Q: What does LAK on r²SCAN geometries give for an In atom (bonded to 5 O; 2.66 Å from the defect) at interstitial H (charge +1; as a hydroxyl; nearest metals Zn at 2.5 Å, Zn at 2.5 Å, In at 2.7 Å, Ga at 3.0 Å and Ga at 3.0 Å) in a-InGaZnO₄ (cooling rate 270 K/ps) (remark: such values missed their lab check, which had only other elements; a learned potential made the glass)?
A: The indium-115 quadrupolar coupling C_Q is 187 MHz.